{"formula": "dried amorphous SiO2, with strained, exposed Si and 1.4 free OH per nm²", "case": "(dimethylamino)trimethylsilane adsorbed, 1.45 nm² cell", "xc": "transition-state theory on ωB97M-V//r2SCAN+rVV10", "remark": "not checked against measurements; one patch of a glass that a learned potential made; the slab has a lower form", "Arrhenius activation energy E_a,des for desorption of the intact molecule, T = 250 °C [eV]": 1.77, "log10(k_des/s⁻¹) for molecular desorption at 150 °C": -1.3, "log10(k_des/s⁻¹) for molecular desorption at 250 °C": 2.8, "log10(k_des/s⁻¹) for molecular desorption at 350 °C": 5.5, "log10(k_des/s⁻¹) for molecular desorption at 450 °C": 7.5}
{"formula": "gas-phase reaction GaH2(NHtBu) → GaH2(NH2) + Me2C=CH2", "xc": "transition-state theory on CCSD(T)//PBE0-D3(BJ)", "remark": "not checked against measurements", "common logarithm of the unimolecular rate coefficient in the high-pressure limit (s⁻¹), 200 °C": -20.9, "common logarithm of the unimolecular rate coefficient in the high-pressure limit (s⁻¹), 300 °C": -14.8, "common logarithm of the unimolecular rate coefficient in the high-pressure limit (s⁻¹), 400 °C": -10.6}
{"formula": "amorphous indium-zinc oxide (1:1 In:Zn)", "case": "O atom (bonded to 2 In and 2 Zn; 3.40 Å from the defect) at interstitial H (charge -1; as a hydroxyl; nearest metals Zn at 2.4 Å, Zn at 2.6 Å, Zn at 2.7 Å, Zn at 2.7 Å and Zn at 2.9 Å)", "xc": "r2SCAN meta-GGA", "remark": "such values missed their lab check; a learned potential made the glass; it may ionize in a larger cell; metals trap two of the electrons, and in HSE06 such forms are almost never as stable as charge +1; includes a lasting rearrangement of the glass; the sign means little, as η is near 1", "electric quadrupole coupling constant C_Q of the O-17 nucleus [MHz]": 2.55, "asymmetry η_Q of the quadrupole coupling tensor": 0.93}
{"formula": "cubic CoSi", "sg": "#198", "case": "free-standing (100) slab, 0.66 nm thick,, 12 atomic layers, both faces Co/Si-terminated and cut 0.87 Å above the next Co/Si layer, with 5.2 N atoms/nm² adsorbed in an ordered layer on the top face", "xc": "r2SCAN meta-GGA", "remark": "magnetic here, unlike the bulk, perhaps spuriously; functionals differ widely on its moments", "maximum atomic magnetic moment [Bohr magnetons]": 0.85, "lowest site magnetic moment (largest moment taken as positive) [Bohr magnetons]": -0.04, "signed sum of atomic magnetic moments in the 13-atom cell [Bohr magnetons]": 3.61}
{"formula": "the reaction CH3C(C)CHCCH3* + O* → CH3C(C)CHCCH2* + OH* on Ru(0001)", "xc": "r2SCAN+rVV10//rev-vdW-DF2", "remark": "not checked against measurements", "reaction energy at infinite separation of the adsorbed species [eV]": 0.51}
{"formula": "O-site vacancy in a low-density amorphous InGaZnO₄ model (5.53 g/cm³)", "case": "168-atom sample no. 3", "xc": "HSE06 (relaxed in HSE06) + transition-state theory with r2SCAN prefactors", "remark": "a learned potential made the glass; not checked against measurements; corrected for the glass's own relaxation", "log10 D (cm²/s) at 100 °C, E_F at the CBM, with trapping in charge state 0": -18.8, "log10 D (cm²/s) at 200 °C, E_F at the CBM, with trapping in charge state 0": -15.3, "log10 D (cm²/s) at 300 °C, E_F at the CBM, with trapping in charge state 0": -12.9, "log10 D (cm²/s) at 400 °C, E_F at the CBM, with trapping in charge state 0": -11.3}
{"formula": "electron-impact ion-pair formation from gas-phase HSCH₂CH₂SH giving rearranged HSCH₂CH₂S⁺ and H⁻", "case": "parent molecule: 1,2-ethanedithiol", "xc": "PBE0-D3(BJ)//ωB97X-D3(BJ)", "remark": "not checked against measurements", "0 K thermochemical threshold energy [eV]": 9.64}
{"formula": "diamond (C)", "case": "Vac_C-Vac_C associate, charge +1, spin 1/2, about Cs symmetry, nucleus: C with 3 C at 1.49 to 1.51 Å, 3.1 Å from the atom with the most spin", "xc": "PBEsol on HSE06 geometries", "remark": "may be spin-contaminated", "A_iso(¹³C) [MHz]": -18.5, "dipolar part of the ¹³C hyperfine interaction, (A∥ − A_iso)/2 [MHz]": -7.78, "site spin magnetisation (Voronoi-cell integration) [electrons]": -0.075}
{"formula": "one adsorbed Cl atom on an Cu(100) substrate", "xc": "r2SCAN+rVV10", "adatom–Cu bond length (shortest) at the lowest-barrier diffusion transition state [Å]": 2.27, "vertical distance above the clean surface's outermost atom at the saddle of the minimum-barrier hop [Å]": 1.96, "q_Bader at the saddle point of the easiest hop [e]": -0.57, "size of the adatom's Hirshfeld spin moment at the activated state of the easiest hop [Bohr magnetons]": 0.00}
{"formula": "SiH₃(NiPr₂)-adsorbed hydroxylated bixbyite Y₂O₃ (111) surface, 3.1 bridging OH groups/nm²", "case": "coverage 0.52 per nm², intact", "xc": "r2SCAN+rVV10", "deformation energy of the surface [eV]": 0.57, "ΔE_def of the adsorbate [eV]": 1.96, "E_int between the deformed adsorbate and surface [eV]": -3.99, "change in nonlocal dispersion energy on adsorption [eV]": -0.50}
{"formula": "amorphous gallium-zinc oxide (1:1 Ga:Zn)", "case": "O atom (neighbours Ga at 1.85 Å (which has 4 O), Ga at 1.87 Å (3 O), Ga at 2.00 Å (5 O); 2.74 Å from the defect) at an O vacancy (charge +1; the missing O was bonded to 3 Ga; nearest metals Ga at 1.6 Å, Ga at 1.9 Å, Ga at 2.7 Å, Zn at 3.2 Å and Zn at 3.2 Å)", "xc": "HSE06 on r2SCAN geometries", "remark": "not checked against measurements; a learned potential made the glass; this form is never the stable one in HSE06", "Fermi contact coupling A_iso of ¹⁷O [MHz]": -57.2, "¹⁷O hyperfine principal value (smallest in magnitude) [MHz]": -40.2, "¹⁷O hyperfine coupling A_yy (intermediate-magnitude principal value) [MHz]": -40.7, "oxygen-17 principal hyperfine parameter A of largest magnitude [MHz]": -90.8}
{"formula": "gas-phase dissociation Al(SiMe3)Cl → AlCl + SiMe3", "xc": "r2SCAN-D4//ωB97X-D3(BJ)", "remark": "not checked against measurements", "bond dissociation energy at 0 K [eV]": 1.23}
{"formula": "stack of monoclinic HfO2(010) between TiN(001) electrodes with 7.5 more O per nm²", "xc": "DFT (PBEsol)", "remark": "one small model of the interface", "number of electrons gained by the electrode per unit interface area from Bader analysis [per nm²]": -7.86}
{"formula": "B–K pair (neutral atoms, isolated)", "case": "lowest electronic state found, classical scattering by the repulsive part of the potential, by centre-of-mass energy", "xc": "scalar-relativistic CCSD(T)", "remark": "not checked against measurements", "transport cross-section σ_tr at E = 100 eV [Å²]": 2.07, "transport cross-section σ_tr at E = 300 eV [Å²]": 1.05, "transport cross-section σ_tr at E = 1000 eV [Å²]": 0.404, "transport cross-section σ_tr at E = 3000 eV [Å²]": 0.150}
{"formula": "Si(100)-(2×1), with one OH and one H on each dimer, and every OH on the same side of the row", "case": "reacted AlMe3 (split into C2H7AlO (with OH from the slab, on O) and CH3 (on Si)), coverage 0.85 per nm²", "xc": "r2SCAN on r2SCAN+rVV10 geometries", "remark": "other products may be lower", "vacuum level (VL) shift due to the adsorbate, referenced to the adsorbate-free surface [eV]": 0.17}
{"formula": "amorphous indium-zinc oxide (1:3 In:Zn)", "case": "Zn atom (bonded to 3 O; to 4 O without the defect; 3.52 Å from the defect) at an O vacancy holding one H (charge -1; as H on metal; the missing O was bonded to 1 In and 3 Zn; nearest metals Zn at 1.9 Å, Zn at 2.0 Å, Zn at 2.1 Å, In at 2.1 Å and Zn at 3.0 Å)", "xc": "r2SCAN meta-GGA", "remark": "not checked against measurements; a learned potential made the glass; it may ionize in a larger cell; metals trap two of the electrons, and in HSE06 such forms are almost never as stable as charge +1; without the cell's charged background, about 0.2 eV higher per unit of positive charge; with the core hole its sign may differ", "initial-state ΔBE(Zn 1s) vs. the Zn mean in the defect-free film [eV]": 0.65, "Zn 1s binding energy shift in the initial-state approximation, relative to the same atom without the defect [eV]": 0.06}